compound  system  theory  remark  vertical emission energy if radiative (electron capture at charge +1) [eV]  vertical photoionization energy (electron release from charge 0) [eV]
baddeleyite-type HfO2  tin atom occupying a hafnium lattice site complexed with the oxygen vacancy, O site type: 3 × Hf at mean 2.08 Å, spin polarization 1 μB at q = +1 and 0 μB at q = 0  HSE06  one charge is never the lowest (negative U); such energies were too low in their lab check  1.61  4.34